Computed values

Formula, Case, Method, Remark, "Spread (σ) between samples of the formation energy at the lowest-energy site, charge state +2 [eV]"
an O vacancy in amorphous InGaZnO4 of low density (5.24 g/cm³), "Fermi level at the conduction band minimum, against ½O2", HSE06 (relaxed in HSE06), a learned potential made the glass; not checked against measurements, 0.27